DFT results

compound  case  functional  remark  electron-impact ionization rate coefficient (Maxwellian electrons, kT = 2 eV) [m³/s]  electron-impact ionization rate coefficient (Maxwellian electrons, kT = 3 eV) [m³/s]  electron-impact ionization rate coefficient (Maxwellian electrons, kT = 5 eV) [m³/s]  electron-impact ionization rate coefficient (Maxwellian electrons, kT = 10 eV) [m³/s]
gaseous GeMe(vinyl)  name: methyl(vinyl)germanium  binary-encounter-Bethe (BEB) theory on Hartree-Fock orbitals with an ωB97M-V threshold  not checked against measurements  6.8e-16  4.2e-15  2.2e-14  9.6e-14
gaseous Ti(C5Me5)(OMe)3  name: trimethoxo(pentamethylcyclopentadienyl)titanium  binary-encounter-Bethe (BEB) theory on Hartree-Fock orbitals with an ωB97M-V threshold  not checked against measurements; Hartree-Fock's electronic state may differ from DFT's  1.2e-15  8.1e-15  4.8e-14  2.5e-13
gaseous InOCl  name: chlorooxoindium  binary-encounter-Bethe (BEB) theory on Hartree-Fock orbitals with an ωB97M-V threshold  not checked against measurements  2.8e-16  2.1e-15  1.3e-14  6.2e-14
gaseous ZrF4(AsH3)  name: (arsine)tetrafluorozirconium  binary-encounter-Bethe (BEB) theory on Hartree-Fock orbitals with an ωB97M-V threshold  not checked against measurements; Hartree-Fock's electronic state may differ from DFT's  7.9e-17  9e-16  8.1e-15  5.5e-14
gaseous Ru(O)H  name: hydridooxoruthenium  binary-encounter-Bethe (BEB) theory on Hartree-Fock orbitals with an ωB97M-V threshold  not checked against measurements; Hartree-Fock's electronic state may differ from DFT's  1.9e-16  1.5e-15  9.2e-15  4.6e-14
gaseous Si5H12  name: neopentasilane  binary-encounter-Bethe (BEB) theory on Hartree-Fock orbitals with an ωB97M-V threshold  not checked against measurements  7.6e-16  5.9e-15  3.6e-14  1.7e-13
gaseous FeCpH(CO)  name: carbonyl(cyclopentadienyl)hydridoiron  binary-encounter-Bethe (BEB) theory on Hartree-Fock orbitals with an ωB97M-V threshold  not checked against measurements; Hartree-Fock's electronic state may differ from DFT's  5.9e-16  3.8e-15  2.2e-14  1.1e-13
gaseous ZnF(acac)  name: (acetylacetonato)fluorozinc  binary-encounter-Bethe (BEB) theory on Hartree-Fock orbitals with an ωB97M-V threshold  not checked against measurements  2.3e-16  1.9e-15  1.4e-14  8.6e-14
gaseous Si(vinyl)F3  name: trifluoro(vinyl)silane  binary-encounter-Bethe (BEB) theory on Hartree-Fock orbitals with an ωB97M-V threshold  not checked against measurements  6.9e-17  7.3e-16  6.3e-15  4.3e-14
gaseous HfCp2Cl2  name: dichlorobis(cyclopentadienyl)hafnium  binary-encounter-Bethe (BEB) theory on Hartree-Fock orbitals with an ωB97M-V threshold  not checked against measurements; Hartree-Fock's electronic state may differ from DFT's  9.2e-16  7e-15  4.3e-14  2.2e-13
gaseous SnMe2I2  name: diiododimethyltin  binary-encounter-Bethe (BEB) theory on Hartree-Fock orbitals with an ωB97M-V threshold  not checked against measurements  9.2e-16  6.6e-15  3.8e-14  1.7e-13
gaseous GaMe2(CH2Ph)  name: (benzyl)dimethylgallium  binary-encounter-Bethe (BEB) theory on Hartree-Fock orbitals with an ωB97M-V threshold  not checked against measurements  9e-16  6e-15  3.4e-14  1.7e-13